[HISS] C on O's site with added F near the interface of amorphous SiO2 on amorphous InGaZnO4 (model 2), 3.7 Å into the amorphous InGaZnO4 from interface 1 (remark: one site in one model; a metastable level in HSE06; the glass itself may hold the carrier; includes a wider rearrangement of the stack; an unsure charge correction; the same calculation in HSE06 missed its lab check): transition level above valence band of amorphous InGaZnO4 (+4/+3) = 0.97 eV
[TASK] extra O atom at an interstitial site near the amorphous Al₂O₃/amorphous InGaZnO₄ interface, 0.5 Å into the amorphous InGaZnO4 from interface 2, bonded to 1 O + 1 Zn at charge +2, bonded to 1 Al + 2 In + 1 Zn at charge -2 (remark: one site in one model; one charge is only metastable; the glass itself may hold the carrier; not converged with the cell's size; the same calculation in HSE06 missed its lab check): transition level above valence band of amorphous InGaZnO4 (+2/+1) = -0.79 eV
[TASK] C on O's site with added H near the interface of amorphous HfO2 on amorphous InGaZnO4, 3.7 Å into the amorphous InGaZnO4 from interface 2 (remark: one site in one model; a metastable level in HSE06; the glass itself may hold the carrier; includes a wider rearrangement of the stack; the same calculation in HSE06 missed its lab check): transition level above valence band of amorphous InGaZnO4 (+4/+3) = 0.87 eV